{"formula": "CeCo9Ge4", "sg": "I4/mcm", "xc": "r²SCAN+DMFT at 600 K with a fixed double counting and no 4f levels on trivalent Ce, paramagnetic, from the conductivity under 0.5 eV", "plasma energy of the conductivity under 0.5 eV by DMFT [eV]": 4.25}
{"formula": "cubic Hf2Mn", "sg": "Fd-3m, cubic", "xc": "r²SCAN+DMFT at 600 K with a fixed double counting, paramagnetic, from the conductivity under 0.5 eV", "plasma energy of the conductivity under 0.5 eV by DMFT [eV]": 3.54}
{"formula": "tetragonal Al4FeMn3", "sg": "P4/mmm, tetragonal", "case": "u: 0.5, j: 0.0, double counting: fixed, kelvin: 600, wavelength: 555", "xc": "r²SCAN+DMFT at 600 K with U = 0.5 eV, J = 0 eV and a fixed double counting, paramagnetic, from the conductivity under 0.5 eV", "plasma energy of the conductivity under 0.5 eV by DMFT [eV]": 6.00}
{"formula": "tetragonal N5Sc4Ti", "sg": "I4/m, tetragonal", "case": "double counting: following, bands: r2scan, kelvin: 600, wavelength: 633", "xc": "r²SCAN+DMFT at 600 K with no U on the anions, paramagnetic, from the conductivity under 0.5 eV", "plasma energy of the conductivity under 0.5 eV by DMFT [eV]": 4.17}
{"formula": "tetragonal Fe4Mn3", "sg": "I4/mmm, tetragonal", "xc": "r²SCAN+DMFT at 600 K with a fixed double counting, paramagnetic, from the conductivity under 0.5 eV", "plasma energy of the conductivity under 0.5 eV by DMFT [eV]": 4.86}
{"formula": "orthorhombic Co6FeMn", "sg": "Amm2, orthorhombic", "xc": "r²SCAN+DMFT at 600 K with a fixed double counting, paramagnetic, from the conductivity under 0.5 eV", "plasma energy of the conductivity under 0.5 eV by DMFT [eV]": 5.40}
{"formula": "tetragonal CoLaSb2", "sg": "P4/nmm, tetragonal", "xc": "r²SCAN+DMFT at 600 K with no U on the anions and a fixed double counting, paramagnetic, from the conductivity under 0.5 eV", "plasma energy of the conductivity under 0.5 eV by DMFT [eV]": 4.76}
{"formula": "hexagonal Co5Ni", "sg": "P-62m, hexagonal", "xc": "r²SCAN+DMFT at 600 K with a fixed double counting, paramagnetic, from the conductivity under 0.5 eV", "plasma energy of the conductivity under 0.5 eV by DMFT [eV]": 6.17}
{"formula": "orthorhombic CoMn3", "sg": "Cmcm, orthorhombic", "xc": "r²SCAN+DMFT at 600 K with a fixed double counting, paramagnetic, from the conductivity under 0.5 eV", "plasma energy of the conductivity under 0.5 eV by DMFT [eV]": 4.63}
{"formula": "trigonal Al4Fe3Mn2", "sg": "P-3m1, trigonal", "case": "double counting: fixed, kelvin: 600, wavelength: 633", "xc": "r²SCAN+DMFT at 600 K with a fixed double counting, paramagnetic, from the conductivity under 0.5 eV", "plasma energy of the conductivity under 0.5 eV by DMFT [eV]": 3.79}
{"formula": "tetragonal FeGa", "sg": "P4/mmm, tetragonal", "xc": "r²SCAN+DMFT at 600 K with a fixed double counting, paramagnetic, from the conductivity under 0.5 eV", "plasma energy of the conductivity under 0.5 eV by DMFT [eV]": 4.08}
{"formula": "cubic B6Fe20Nb3", "sg": "Fm-3m, cubic", "xc": "r²SCAN+DMFT at 600 K with a fixed double counting, paramagnetic, from the conductivity under 0.5 eV", "plasma energy of the conductivity under 0.5 eV by DMFT [eV]": 4.63}
{"formula": "perovskite O3ScV", "xc": "r²SCAN+DMFT at 600 K with no U on the anions, paramagnetic, from the conductivity under 0.5 eV", "remark": "as a metal, which may be false", "plasma energy of the conductivity under 0.5 eV by DMFT [eV]": 0.63}
{"formula": "monoclinic Fe5Ga2Mn5", "sg": "C2/m, monoclinic", "xc": "r²SCAN+DMFT at 600 K with a fixed double counting, paramagnetic, from the conductivity under 0.5 eV", "plasma energy of the conductivity under 0.5 eV by DMFT [eV]": 4.27}
{"formula": "hexagonal Mn2Nb", "sg": "P63/mmc, hexagonal", "case": "u: 5.7, j: 1.1, double counting: fixed, bands: r2scan, kelvin: 600, wavelength: 5000", "xc": "r²SCAN+DMFT at 600 K with U = 5.7 eV, J = 1.1 eV and a fixed double counting, paramagnetic, from the conductivity under 0.5 eV", "plasma energy of the conductivity under 0.5 eV by DMFT [eV]": 4.14}
{"formula": "tetragonal Mn3Ni", "sg": "P-4m2, tetragonal", "case": "double counting: fixed, bands: r2scan, kelvin: 600, wavelength: 5000", "xc": "r²SCAN+DMFT at 600 K with a fixed double counting, paramagnetic, from the conductivity under 0.5 eV", "plasma energy of the conductivity under 0.5 eV by DMFT [eV]": 4.30}
{"formula": "orthorhombic Co2FeTb2", "sg": "Immm, orthorhombic", "xc": "r²SCAN+DMFT at 600 K with a fixed double counting, paramagnetic, from the conductivity under 0.5 eV", "plasma energy of the conductivity under 0.5 eV by DMFT [eV]": 4.09}
{"formula": "Fe4Ni5Zn", "sg": "Pmmm", "xc": "r²SCAN+DMFT at 600 K with a fixed double counting, paramagnetic, from the conductivity under 0.5 eV", "plasma energy of the conductivity under 0.5 eV by DMFT [eV]": 4.84}
{"formula": "Ti4ZnN2", "sg": "P63/mmc", "case": "double counting: following, bands: r2scan, kelvin: 600, wavelength: 5000", "xc": "r²SCAN+DMFT at 600 K with no U on the anions, paramagnetic, from the conductivity under 0.5 eV", "plasma energy of the conductivity under 0.5 eV by DMFT [eV]": 3.67}
{"formula": "NaNiCo3O8", "sg": "C2/m", "xc": "PBEsol+DMFT at 600 K with no U on the anions, paramagnetic, from the conductivity under 0.5 eV", "remark": "as a metal, which may be false", "plasma energy of the conductivity under 0.5 eV by DMFT [eV]": 1.43}